crystal & symmetry & system & method & work function [eV] \\
\hline
AuCuSn2 & - & (010) thin film, about 11 Å thick ({0001} on the underlying hexagonal axes), with In for the outermost Sn & PBEsol & 4.2 \\
(100) ZrTa5C6 surface & C2/m, monoclinic & 4.8 Å film & r²SCAN & 4.1 \\